Simulation summary

| Formula | Space group | Case | Method | Remark | Result |
|---|---|---|---|---|---|
| VSi2 (vanadium disilicide) | P6222 | vanadium monovacancy (v(V)) | PBEsol + transition-state theory with r2SCAN vibrations | the same calculation in r2SCAN missed its lab check on diffusion in compounds; a lower path may exist | lg D of the defect itself, ⊥ c, 300 °C, D in cm² s⁻¹ -42.9 |
| the Ru vacancy on Ru/Si-terminated CsCl-type RuSi(211) | - | ideal cut | PBEsol + transition-state theory with r2SCAN vibrations | the same calculation in r2SCAN missed its lab check on pure metals' adatoms; a lower path may exist; this ideal face wouldn't be stable in equilibrium; an unusually large prefactor, for which the harmonic approximation is untested | log10 of the defect diffusivity perpendicular to [01-1] in cm²/s at 300 °C -28.8 |
| surface Si vacancy on Si/Zr-terminated ZrSi(111) (CrB structure) | - | unreconstructed, termination with the lowest surface energy | RPBE + transition-state theory with r2SCAN vibrations | the same calculation in r2SCAN missed its lab check on pure metals' adatoms | log10 of the defect diffusivity perpendicular to [1-10] in cm²/s at 300 °C -27.5; base-10 logarithm of the surface mass-transport coefficient δD in cm³ s⁻¹ across [1-10] at 100 °C, stoichiometric material -77.4; base-10 logarithm of the surface mass-transport coefficient δD in cm³ s⁻¹ across [1-10] at 300 °C, stoichiometric material -53.3; base-10 logarithm of the surface mass-transport coefficient δD in cm³ s⁻¹ across [1-10] at 400 °C, stoichiometric material -46.6 |
| AuAl2 (purple plague) | Fm-3m | Au monovacancy (V(Au)) | r2SCAN + transition-state theory with r2SCAN vibrations | this method missed its lab check on diffusion in compounds | log10 Dd (Dd in cm²/s, diffusivity of the defect itself, T = 300 °C) -17.7 |
| Rh (rhodium) | Fm-3m | Rh di-vacancy | r2SCAN + transition-state theory with r2SCAN vibrations | this method missed its lab check on diffusion in compounds, but not in pure metals | log10 Dd (Dd in cm²/s, diffusivity of the defect itself, T = 300 °C) -11.1 |
| Al adatom on Al/Y-terminated D019 Al3Y(10-10) | - | unreconstructed, termination with the lowest surface energy | PBEsol + transition-state theory with r2SCAN vibrations | the same calculation in r2SCAN missed its lab check on pure metals' adatoms | log10 of the defect diffusivity perpendicular to [001] in cm²/s at 300 °C -21.4; base-10 logarithm of the surface mass-transport coefficient δD in cm³ s⁻¹ across [001] at 100 °C, stoichiometric material -44.0; base-10 logarithm of the surface mass-transport coefficient δD in cm³ s⁻¹ across [001] at 300 °C, stoichiometric material -31.6; base-10 logarithm of the surface mass-transport coefficient δD in cm³ s⁻¹ across [001] at 400 °C, stoichiometric material -28.2 |
| Cu3Al | Pmmn | Al on Cu's site paired with one Cu vacancy, with the a axis shorter than b | r2SCAN + transition-state theory with r2SCAN vibrations | this method missed its lab check on diffusion in compounds; a lower path may exist | base-10 logarithm of the c-axis defect diffusivity in cm²/s at 300 °C -11.0 |
| Pd-site vacancy at the Pd-terminated surface of the Fe2P-type Pd2Si(10-11) slab | - | unreconstructed, termination with the lowest surface energy | PBEsol + transition-state theory with r2SCAN vibrations | the same calculation in r2SCAN missed its lab check on pure metals' adatoms; the vibrations may not be converged with the k-points; a lower path may exist; the crystal distorts easily, so it may depend on the cell; may be far off, as the crystal is nearly unstable; the path runs obliquely to this direction | log10 of the defect diffusivity along [010] in cm²/s at 300 °C -17.6; common logarithm of the surface mass-transport product δD (cm³/s) for diffusion along [010] in stoichiometric material at 100 °C -39.7; common logarithm of the surface mass-transport product δD (cm³/s) for diffusion along [010] in stoichiometric material at 300 °C -29.1; common logarithm of the surface mass-transport product δD (cm³/s) for diffusion along [010] in stoichiometric material at 400 °C -26.2 |
| IrAl | Pm-3m | V_Ir-V_Al divacancy | RPBE + transition-state theory with r2SCAN vibrations | the same calculation in r2SCAN missed its lab check on diffusion in compounds; a lower path may exist | log10 Dd (Dd in cm²/s, diffusivity of the defect itself, T = 300 °C) -23.4 |
| Ni adatom on Al/Ni-terminated D513 Ni2Al3(01-11) | - | unreconstructed, termination with the lowest surface energy | r2SCAN + transition-state theory with r2SCAN vibrations | this method missed its lab check on pure metals' adatoms; a lower form of the defect may exist; uses lower magnetic states in which it wasn't relaxed; this ideal face wouldn't be stable in equilibrium | log10 of the defect diffusivity perpendicular to [100] in cm²/s at 300 °C -16.5; base-10 logarithm of the surface mass-transport coefficient δD in cm³ s⁻¹ across [100] at 100 °C, stoichiometric material -50.3; base-10 logarithm of the surface mass-transport coefficient δD in cm³ s⁻¹ across [100] at 300 °C, stoichiometric material -35.8; base-10 logarithm of the surface mass-transport coefficient δD in cm³ s⁻¹ across [100] at 400 °C, stoichiometric material -31.8 |
| Zr2Si (dizirconium silicide) | I4/mcm | complex of one Zr atom on an Si site and one Si vacancy | PBEsol + transition-state theory with r2SCAN vibrations | the same calculation in r2SCAN missed its lab check on diffusion in compounds; a lower path may exist | lg D of the defect itself, ⊥ c, 300 °C, D in cm² s⁻¹ -45.5 |
| Nb adatom on the Si-terminated C40 NbSi2(10-10) surface | - | outermost atoms shifted to the lowest-energy configuration found without enlarging the as-cut cell | PBEsol + transition-state theory with r2SCAN vibrations | the same calculation in r2SCAN missed its lab check on pure metals' adatoms; its lowest form is Nb on Si's site plus Si adatom; a lower path may exist; may not be converged with the cell's size | log10 of the defect diffusivity along [010] in cm²/s at 300 °C -17.9; common logarithm of the surface mass-transport product δD (cm³/s) for diffusion along [010] in stoichiometric material at 100 °C -52.7; common logarithm of the surface mass-transport product δD (cm³/s) for diffusion along [010] in stoichiometric material at 300 °C -37.5; common logarithm of the surface mass-transport product δD (cm³/s) for diffusion along [010] in stoichiometric material at 400 °C -33.2 |